Simulation summary

1. strained MgO/NiO/MgO/Pd(100) (ε = +2%): r2SCAN electronic work function φ 3.13 eV, ordering energy ΔE 83.5 meV, stress–thickness product σ_f·t_f -8.90 N/m, separation work 1.04 J/m²